Within DFT-PBEsol, MgLa3Al2 (space group No. 164) is found to have a formation energy per atom of -0.27 eV atom⁻¹.
Ca3La6BC2Sn3 (space group No. 12) was studied in DFT-r2SCAN, where its formation energy per atom equals -0.54 eV atom⁻¹.